Calculated properties

We ran DFT (PBEsol) on a Ga dopant on a Ge site (GaGe) in MoGeSi in I4mm (1 in every 9 substituted) (remark: doubtful) and found that its DOS within ~0.4 eV of E_F is 0.204 states/eV per atom.

We ran DFT (PBE) on an ultrathin sheet of Pt₃HfSe₈ in P2/m (layer count 1) and found that its ionization potential is 5.13 eV.

When ZrHf₅N₆ in P6̄m2 is calculated with rSCAN, the DOS within ~0.4 eV of E_F is 0.235 states/eV per atom.

When a neutral Al antisite on the Ga site (AlGa) (site 4 of 6) in Ga₉InAl₂N₁₂ in Cm (relative to the pure elements, supercell of 24 atoms) is calculated with TPSS (remark: doubtful: it includes the strain energy of another functional's geometry), the energy of formation is -1.89 eV.

We ran Stillinger-Weber (force field) on Cd₆SeS₂Te₃ in P31m and found that its volume is 29.7 Å³ per atom.

We ran DFT (PBEsol) on ruthenium and found that its DOS within ~0.2 eV of E_F is 0.805 states/eV per atom and its mean Fermi speed is 6.706 10⁵ m/s.

When Sc2O3 in R-3 is calculated with optB88-vdW (remark: doubtful: it includes the strain energy of another functional's geometry), the enthalpy of formation is -3.80 eV per atom. In the lab, Sc2O3 (Mn2O3 type, Ia-3) shows a formation enthalpy of -1908.6 kJ/mol, or -3.9563 eV/atom (298 K).

We ran MACE-MPA-0 (machine-learned potential) on the (101̄0) L11 CuPt surface (film thickness 3.9 Å) and found that its specific surface energy is 1.69 J/m2.

We ran PET-OMAD-S (machine-learned potential) on ordered Zr₀.₅Ti₀.₅Si₂ in F222 and found that its volume is 15.1 Å³ per atom.

We ran DFT (PBEsol) on Ti₂ZrN₃ in Immm and found that its DOS within ~0.4 eV of E_F is 0.411 states/eV per atom, its Hill shear modulus is 174.2 GPa, its modulus of elasticity (Hill average) is 432.5 GPa and its Poisson's ratio from the Hill-averaged bulk and shear moduli is 0.242.

We ran DFT (PBEsol) on the (112̄0) NiAs-type zirconium monotelluride surface (film thickness 7.4 Å) and found that its E_vac − E_F is 3.80 eV.

When an As dopant on a Ge site (AsGe) in ordered Ge₀.₂₅Si₀.₇₅ in P3m1 (-1.5% biaxial strain in the (0001) plane, 1/9 doping) is calculated with r2SCAN meta-GGA (remark: doubtful), the total spin moment m_s of the cell is 0.370 Bohr magnetons and the highest spin moment of any atom is 0.009 Bohr magnetons.